{"compound": "HfO2", "space_group": "Pca21", "system": "C on O's site, on the O site with 3 Hf neighbours at a mean 2.10 Å, net spin 0 μB at charge 0 and 1 μB at charge -1, in a metastable form at charge -1", "method": "HISS", "remark": "a lower electronic state was found; such values missed their lab check", "relaxation energy (charge 0, from the geometry of charge -1) [eV]": 1.31, "relaxation energy (charge -1, from the geometry of charge 0) [eV]": 3.51}
{"compound": "Si (elemental silicon)", "system": "Ba substitutional (Ba_{Si})", "method": "HSE06 hybrid DFT", "remark": "not converged with the cell's size; unreliable, as a larger cell changes the relaxation energy greatly", "relaxation energy (electron capture at charge +1) [eV]": 0.07}